Simulation summary

formula  method  mass density [g/cc]  mean nearest-neighbour distance [angstrom]  unit-cell edge length a [angstrom]  lattice parameter c [angstrom]  β angle of the conventional unit cell [degrees]  expt.
M-type lutetium tantalate  GGA-PBEsol  9.930  1.955  6.878  5.010  130.9  LuTaO4 (phase not stated): density 9.75 g/cm³